First-principles data

Formula; Symmetry; Theory; Result
ScHf3Co2; Pmc21, No. 26; r²SCAN; calculated electronic band gap Eg with SOC included 0.00 eV
CaNbRh; P4/nmm, No. 129; r2SCAN+rVV10; "Nb NQCC (absolute value) 11.7 MHz; highest ν_NQR(Nb) 1.96 MHz; Rh-site Vzz -7.84 ×10²¹ V/m²; η of the EFG at Rh 0.00"
LiLaMo2O8; I-4, No. 82; r²SCAN; conduction-band effective mass parallel to the ab plane 2.8 m_e
BaNb8O14; Pbam, No. 55; r²SCAN; "G 113 GPa; Young's modulus E 283 GPa; negative ratio of transverse to axial strain 0.25; ρ_calc 6.39 g/cm^3; bulk modulus 189 GPa; universal anisotropy factor AU 0.23"
TlSrCrCl6; P-31c; r2SCAN+U+rVV10; "Cr-site Vzz -0.144 ×10²¹ V/m²; η of the EFG at Cr 0.03; Cr NQCC (absolute value) 0.521 MHz; highest ν_NQR(Cr) 0.260 MHz; Cl-site Vzz 11.5 ×10²¹ V/m²; η of the EFG at Cl 0.37"
Au8ZnGe2; C2/m, No. 12; r²SCAN; "Au–Ge nearest-neighbor distance 2.60 Å; Au–Zn nearest-neighbor distance 2.63 Å"
Rb2LiLa(BO3)2; P21/c, No. 14; r²SCAN; energy separation between the two highest valence bands 0.00 eV
Ca2IrC2; P-3m1, No. 164; r²SCAN; DOS(EF) 0.43 per eV per atom